r2SCAN+rVV10//rev-vdW-DF2 gives an adlayer of CHC on Al-terminated D023-ZrAl3(110) (1.47 nm² cell) (remark: not checked against measurements) an E_f per adsorbate at 0.7 nm⁻² (average, referenced to CH4(g) and H2(g)) of 3.44 eV, an E_f per adsorbate at 2.7 nm⁻² (average, referenced to CH4(g) and H2(g)) of 3.32 eV and an E_f per adsorbate at 4.1 nm⁻² (average, referenced to CH4(g) and H2(g)) of 3.33 eV. HSE06 gives near-interface V_O, SiO2 on Si-strained Si0.75Ge0.25(110) (a-SiO2 side, 0.3 Å from interface 1, site with 2 Si nearest neighbors) (remark: one site in one model; one charge is only metastable; includes a wider rearrangement of the stack; this method missed its lab check) a trap energy ET − EV for the 0/-2 transition, with respect to the a-SiO2 valence band of 5.60 eV, a (0/-2) charge transition level below the CBM of amorphous SiO2 of 1.87 eV, a thermodynamic charge-state transition energy (-1/-2) from the valence band top of Si0.75Ge0.25 of 0.96 eV, an EC − Et (-1/-2, Si0.75Ge0.25) of -0.07 eV, a trap energy ET − EV for the -1/-2 transition, with respect to the a-SiO2 valence band of 4.77 eV and a (-1/-2) charge transition level below the CBM of amorphous SiO2 of 2.70 eV. HSE06 ΔSCF on r2SCAN+rVV10 geometries predicts that an O atom (in C2HCoO2; bonded to C; one of 2 alike) of the adsorbed product of the step Si-H* + CoCp(CO)2 → Si-Co(CO)2* + CpH on Si(100)-(2×1) with two H atoms per dimer, one at each end (adsorption density 0.85 nm⁻²) (remark: not checked against measurements; the product may have lower forms) has a core-level O 1s binding-energy shift (relative to O bonded to C in gaseous CoCp(CO)2) of -1.80 eV. r2SCAN+rVV10 predicts that an N atom (in C8H24N4Ta; bonded to 2 C and Ta; N-C 1.46 Å, N-Ta 1.99 Å) of the adsorbed product of the step Ta(NMe2)5 → Ta(NMe2)4* + NMe2* on bare monoclinic HfO2(-111) (coverage 0.76 per nm²) (remark: the product may have lower forms) has a vertical position with respect to the top non-H surface atom prior to adsorption of 3.1 Å. HSE06+D3(BJ)//r2SCAN+rVV10 predicts that Mn_6/ZnO(10-10) (wurtzite, bare surface) (putative global minimum, unreacted with the surface) (remark: the same calculation in r2SCAN+rVV10 missed its lab check; a larger cell may hold a lower, longer shape; rests on an intact structure that is metastable against reacting with the surface; the flat form isn't level) has an energy to split into supported clusters of 4 and 2 atoms of 0.39 eV. r2SCAN on r2SCAN+rVV10 geometries predicts that a Si atom (in C5H14OSbSiTe; bonded to 3 C and Te) of the adsorbed product of the step O-Sb(OEt)2* + Te(SiMe3)2 → O-Sb(OEt)(Te(SiMe3))* + SiMe3(OEt) (earlier: Sb(OEt)3 binds at O-H and loses OEt as EtOH) on OH-terminated α-cristobalite SiO2(101) bearing 4.9 single Si–OH groups per square nanometer (adsorption density 0.61 nm⁻²) (remark: the product may have lower forms; less sure, as electrons probably drifted into a level that the hole pulls down) has a Q_Bader of Si (final state, incl. core-hole charge) of 1.36 e and a Bader electrons gained by the adsorbate upon core-hole creation (overestimates the charge transfer) of 0.08. r2SCAN predicts that C replacing N paired with C replacing N in BN (space group F-43m) (net charge 0 e) has a Bader effective charge of an individual B atom at a distance of 1.2 Å from the defect center of 1.98 e, a B Bader charge (mean of 4 atoms, 2.0 Å from defect centre) of 2.12 e, a N Bader charge (mean of 2 atoms, 2.2 Å from defect centre) of -2.17 e, a B Bader charge (mean of 2 atoms, 2.7 Å from defect centre) of 2.08 e, a N Bader charge (mean of 3 atoms, 2.9 Å from defect centre) of -2.20 e and a N Bader charge (mean of 2 atoms, 3.3 Å from defect centre) of -2.18 e. HSE06 + one-dimensional multiphonon theory predicts that interstitial H in MgO (space group Fm-3m) (net spin 0 μB at charge +1 and 1 μB at charge 0) (remark: one charge is never the lowest (negative U); one vibration describes it poorly; from an extrapolated curve; other routes probably dominate; such values missed their lab check badly, and real capture can be far faster) has a direct MPE electron capture cross section at 300 K (initial charge +1) of 2.7e-19 cm², a direct MPE electron capture cross section at 150 K (initial charge +1) of 1.3e-19 cm², a direct MPE electron capture cross section at 450 K (initial charge +1) of 3e-18 cm², an electron capture coefficient Cn at 300 K by direct multiphonon capture, initial charge state +1 of 5.2e-12 cm³/s and a thermal activation energy of σn near 300 K, electron capture at q = +1 of 0.12 eV. PBEsol gives S diffusion along the coincidence interface of Mo(001) with TiN(001) (matched at 8:9 surface cells, rotated by 45°, TiN strained by -0.7% and -0.7%) (remark: the same calculation in r2SCAN missed its lab check; an idealized interface) an E_segr vs the solute in its ground-state site in bulk Mo (<0 = bound) of -2.38 eV. r2SCAN gives Pd at the Mo/TaN coincidence phase boundary, (110) plane of Mo against the Ta-terminated (0001) plane of WC-type TaN (one solute atom per 1.05 nm², with TaN strained 1.4% and -0.7% to fit a 15:14 surface-cell match at 0.4° rotation) (remark: not checked against measurements; an idealized interface, with no sites tried inside the TaN; the host has moments that may be an artifact) a solute segregation energy to the free TaN fracture surface relative to a substitutional site in bulk Mo (negative if bound) of -2.03 eV. r2SCAN+rVV10 gives the band of the symmetric Al-C stretch of CH3 bonded to Al (3 modes per cell) at the reacting site after the step O-SiMe3* + Al2Me6 → O-Al2Me5* + SiMe4 (earlier: SiMe3(NMe2) binds at O-H and loses NMe2 as HNMe2) on hydroxylated alpha-Al2O3 (0001) carrying 15.3 × 10¹⁴ bridging OH/cm² (simulation cell of 1.4 nm²) (remark: the product may have lower forms) a d_avg of the bonds involved in the stretching mode of 1.983 Å and a Cartesian IFC between the bonded atoms in the bond direction of 10.7 eV/Å². CCSD(T)//ωB97X-D3(BJ) gives the gas-phase ion-pair formation e⁻ + As(NMe2)3 → As(NMe2)2⁻ + NMe2⁺ (rearranged) + e⁻ (remark: not checked against measurements) a minimum energy thermochemically required for the reaction at 0 K of 7.37 eV. HISS predicts that Y on In's site in bixbyite In2O3 (space group Ia-3) (on the In site with 6 O neighbours at a mean 2.19 Å, net spin 1 μB at charge +1 and 0 μB at charge 0) (remark: the host also self-traps holes; from an extrapolated curve; such barriers missed their lab check, and real ones can be far lower) has a classical barrier to hole trapping by the defect in charge state 0, from configuration-coordinate curves of 0.08 eV and a nonradiative hole capture barrier in the Marcus approximation, charge state 0 before capture of 0.10 eV. DD-PBE0 on HSE06 geometries predicts that In on Ga's site next to interstitial O in beta-Ga2O3 (space group C2/m) (charge -1, spin 1/2, on the Ga site with 6 O at a mean 2.00 Å, about C1 symmetry, nucleus: Ga with 5 O at 1.85 to 2.10 Å, 2.1 Å from the atom with the most spin, mean of 2 alike) (remark: this charge is never the stable one; the isotropic part lacks core polarization) has an isotropic hf interaction constant a of ⁶⁹Ga of -78.9 MHz and a Ga-69 dipolar hyperfine constant A_dip (A∥ = A_iso + 2A_dip) of -1.67 MHz. RPBE on r2SCAN+rVV10 geometries predicts that single Sc atom on freestanding 1H-WSe2 monolayer with two adjacent Se vacancies in the top Se layer (remark: not checked against measurements) has a top-to-bottom penetration barrier (Eb) from the as-landed adsorbed state of 3.57 eV and a through-layer migration barrier for an atom landing on the lower face, relative to its landing site of 1.15 eV. DD-PBE0 on HSE06 geometries gives H in an interstitial position paired with La replacing Hf in zircon-type HfSiO4 (charge +1, spin 1/2, about C1 symmetry, nucleus: Hf with 8 O at 2.03 to 2.30 Å, 2.08 Å from the atom with the most spin) (remark: the defect's images may have set the spin's place) a net spin within the atom's Voronoi cell of -0.013 electrons. PBEsol predicts that diffusion of F along the (11-21)[1-100] symmetric tilt GB in hcp Ru (remark: the same calculation in r2SCAN missed its lab check) has a diffusion activation energy along [1-100], including any defect formation of 2.25 eV, a diffusion activation energy along [11-2-6], including any defect formation of 2.25 eV, a minimum activation energy over directions, referenced to bulk diffusion of 0.32 eV and a Qgb − Qv + E_seg (minimum over directions, E_seg < 0 for segregation) of -0.84 eV. a mean-field microkinetic model on rev-vdW-DF2 (worse than guessing on published processes) predicts that IrCp(CO)₂-based thermal ALD of Ir on the Ir(100) substrate with N2H4 as the reactant gas (doses: 10 Pa for 2 s then 100 Pa for 10 s, with 5 s purges) (remark: this model missed its lab check; the precursor already loosens a ligand as it lands; the model has no sink for the precursor's carbon, so any that stays limits growth; rests on which adsorbates are assumed to crowd each other; the precursor may go on decomposing, so the real window may end far lower; the film may be impure) has a bottom of the ALD process temperature window, scan of 50–400 °C of 350 °C. HSE06 on r2SCAN geometries gives an O atom (neighbours Ga at 1.89 Å (which has 4 O), In at 2.09 Å (6 O), In at 2.25 Å (6 O); 2.84 Å from the defect) at an O vacancy holding one H (charge -1; as H on metal; the missing O was bonded to 3 In and 1 Zn; nearest metals In at 1.8 Å, In at 2.2 Å, Zn at 2.2 Å, In at 2.3 Å and Zn at 3.7 Å) in amorphous oxide with a metal composition of In:Ga:Zn = 2:1:2 (remark: such values missed their lab check; a learned potential made the glass; it may ionize in a larger cell; metals trap two of the electrons, and in HSE06 such forms are almost never as stable as charge +1) a ¹⁷O quadrupole coupling C_Q (eQV_zz/h) of 4.76 MHz and an asymmetry parameter of the nuclear quadrupole interaction of 0.15. DD-r2SCAN gives N in an interstitial position in m-ZrO2 (total magnetic moment 0 μB for q = +1 and 1 μB for q = 0, metastable configuration at q = +1) (remark: a lower electronic state was found; one charge is never the lowest (negative U); one vibration describes it poorly; such values missed their lab check) a Huang–Rhys factor S for relaxation in charge state +1 from the geometry of charge state 0 of 42, a ħΩ (charge +1, +1/0 configuration coordinate) of 48 meV and a ħΩ (charge 0, +1/0 configuration coordinate) of 36 meV. HSE06 on r2SCAN geometries predicts that an O atom (bonded to 1 In, 1 Ga and 1 Zn; 2.68 Å from the defect) at interstitial H (charge -1; as H on metal; nearest metals In at 1.9 Å, In at 1.9 Å, Zn at 2.3 Å, In at 2.7 Å and Ga at 3.3 Å) in amorphous oxide with a metal composition of In:Ga:Zn = 3:2:1 (remark: such values missed their lab check; a learned potential made the glass; usually not the lowest form at this charge) has a ¹⁷O quadrupole coupling C_Q (eQV_zz/h) of 5.10 MHz. PBEsol on HSE06 geometries gives a N interstitial paired with Sc replacing Al in wurtzite AlN (space group P63mc) (spin-1/2 center with charge +2, near-Cs symmetry) a N↑ − N↓ summed over all Al atoms of 0.08 electrons, a N↑ − N↓ summed over all N atoms of 0.89 electrons and a N↑ − N↓ summed over all Sc atoms of 0.03 electrons. r2SCAN+rVV10 gives cubic zinc-blende Al0.75Sc0.25N with 4.17% of the cations substituted by Ca and 4.17% by Si (0 GPa, Al32Sc12Si2Ca2N48 quasirandom supercell, single configuration) (remark: not checked against measurements) an a lattice parameter of 4.516 Å. rev-vdW-DF2 gives an ordered monolayer of the carboxylic acid C9H18O2 (R-COOH → RCOO* + ½ H2, R = octyl) on Pd(111) (clean surface) (molecules packed at 4.36 per nm², 2 to a cell) (remark: this kind of calculation missed its lab check; r2SCAN+rVV10's magnetism here may be an artefact) a height of the monolayer's topmost atom above that of the uncoated surface, excluding hydrogen atoms of 10.5 Å. LAK ΔSCF on r2SCAN geometries predicts that an O atom (neighbours Zn at 2.02 Å (which has 4 O), In at 2.17 Å (5 O), In at 2.20 Å (5 O), In at 2.43 Å (6 O)) in amorphous indium-zinc oxide (2:1 In:Zn) (non-defective cell, melt-quench realization 4) (remark: not checked against measurements; a learned potential made the glass) has a core-electron binding energy shift ΔCEBE of O 1s from the O mean in the defect-free film of -0.34 eV. LAK on r2SCAN geometries gives heavily Re-doped In2O3 (Ia-3) with 3.12% substitution on the In sublattice (9.5×10²⁰ cm⁻³) (ordered neutral dopants, site CN = 6 (O neighbors), undoped-host lattice (r2SCAN), site sym. -3, w/o SOC) (remark: not checked against measurements) a Re share of the CB edge of 2.1 % and a CBM exchange splitting ΔEex (minority − majority) of 0.002 eV. HSE06 gives vanadium replacing Al in ordered In0.25Al0.75As (space group P-43m) (chemically ordered alloy, elemental reservoirs (Δμi = 0 for all species)) (remark: a hybrid suits this metal reservoir poorly; not checked against measurements) an energy of defect formation with the Fermi level at the gap centre of 0.57 eV, a stable charge state q at midgap EF of 0.00 e, a formation energy at the VBM for charge state 0 of 0.57 eV and a formation energy at the VBM for charge state -1 of 2.00 eV. r2SCAN on HSE06 geometries predicts that B replacing C paired with Al replacing Si in 3C-SiC (space group F-43m) (3C polytype, charge -1, spin 1/2, about C3v symmetry, nucleus: Si with 3 C at 1.89 to 1.91 Å and 1 B at 1.91 Å, 1.91 Å from the atom with the most spin, mean of 3 alike) has a net spin within the atom's Voronoi cell of 0.013 electrons. r2SCAN on r2SCAN+rVV10 geometries predicts that the reaction Te-O + H2O → Te-OH + H-O of one molecule with one Te-O bond in a-TeO2 (one site picked for a low-lying product, d(Te–O) = 1.88 Å, ∠Te–O–Te = 129°, attacked Te bound to 3 O, leaving O to 2 Te) (remark: the same calculation in r2SCAN+rVV10 missed its lab check on reaction energies; a learned potential made the glass; the molecule splits at another bond first; the attacked bond doesn't fully break) has an E(product) − E(empty glass) − E(free molecule) of -0.44 eV. transition-state theory with Eckart tunneling on PW6B95-D3(BJ)//ωB97X-D3(BJ) predicts that the gas-phase protolysis Rh(MeCp)(chd) + HBr → Rh(chd)Br + MeCpH (MeCpH: 1-methylcyclopentadiene, chd: 1,3-cyclohexadiene) (remark: the same calculation in ωB97M-V missed its lab check on rates; a lower saddle may exist) has a log10 k at 100 °C (high-pressure limit, k in cm³ molecule⁻¹ s⁻¹) of -22.6, a log10 k at 200 °C (high-pressure limit, k in cm³ molecule⁻¹ s⁻¹) of -20.7, a log10 k at 300 °C (high-pressure limit, k in cm³ molecule⁻¹ s⁻¹) of -19.5 and a log10 k at 400 °C (high-pressure limit, k in cm³ molecule⁻¹ s⁻¹) of -18.7. HSE06 gives I on S's site in 3R-MoS2 (space group R3m) (on the 3a site with 3 Mo neighbours at a mean 2.40 Å) (remark: this method missed its lab check on levels) a full width at half maximum of the emission band at 300 K for hole capture at charge 0 of 0.19 eV. r2SCAN+rVV10 predicts that the band of the antisymmetric C-H stretch of CH3 bonded to Ga (2 modes per cell) at the reacting site after the step O-GaMe2* + H2O → O-GaMe(OH)* + CH4 (earlier: GaMe3 binds at O-H and loses Me as CH4) on a-InGaZnO4 (6.9 OH/nm²) (simulation cell of 1.2 nm²) (remark: not checked against measurements; one small patch, and a learned potential made the glass; the product may have lower forms) has a surface-normal component of the infrared intensity per cell of 0.3 km/mol.